DFT results

a bilayer of PtSSe (Se-Pt-S from the bottom) on H-MoTe2 in AbA CbA stacking, sites lettered from the bottom, anions in capitals, strained to a common lattice by HSE06-D3(BJ) on r2SCAN+rVV10 geometries (remark: not checked against measurements; sensitive to the layer spacing, which this method didn't relax) → stacking energy relative to AbA BaC 23.65 meV per unit cell